DFT (LDA) run on (112̄0)-oriented wurtzite HgSe surface (P6₃mc, hexagonal), 4.3 Å film finished: computed direct band gap = 1.498 eV [experiment: bulk HgSe (F-43m): band gap = 0.0 eV (zero-gap material)]
rSCAN run on Li2HfO3 (C2/c), (010) surface, 8.9 Å film finished: computed direct band gap = 3.748 eV
vdW-DF-cx run on Sn₂GeZnO₄ (Pm, monoclinic), nanosheet, 2 layers finished: electron effective mass m* = 0.98 m_0
PET-OMat-S (machine-learned potential) run on (112̄0)-oriented WC-type MoN surface, 4.3 Å film finished: surface energy = 1.86 J m-2